{"formula": "V_N center near the BN (hexagonal)/WSe₂ (monolayer) interface", "case": "5.1 Å into the h-BN from interface 1, at a site bonded to 3 B", "xc": "HSE06+D3(BJ)", "remark": "one site in one model; includes a wider rearrangement of the stack; this method missed its lab check", "vertical level for charge 0 → +1 above the VBM of monolayer WSe₂ [eV]": 0.88, "energy gained by relaxing the defect in charge state +1 from the geometry of charge state 0 [eV]": 0.84, "configuration coordinate displacement ΔQ for the +1/0 transition [amu^½ Å]": 2.0}